Crystal	Symmetry	Case	Theory	out-of-plane strain normal to (001) [%]
Ga4PAs3	I-42m	-1.5% biaxial strain in the (001) plane	DFT (PBE)	1.251
chalcopyrite CuGaSe2	I-42d	-1.2% biaxial strain in the (001) plane	DFT (r2SCAN)	1.389